Calculated properties

Compound, Space group, Method, Volume [Å³/atom]
NaReO4, P4/nbm, r²SCAN, 13.9
rhombohedral Be2BC, #166, GGA-PBE, 6.7